Computed values

rev-vdW-DF2 run on tetragonal Li2Bi2O2SSe in P4mm finished: compression modulus = 68 GPa
PET-OMat-S (machine-learned potential) run on hexagonal HfCuSn in P-62m finished: compression modulus = 110 GPa
SevenNet-l3i5 (machine-learned potential) run on rhombohedral PbNiC2O6 in R-3m finished: compression modulus = 83 GPa
HSE06 run on rhombohedral K4CdAs2 in R-3m finished: compression modulus = 16 GPa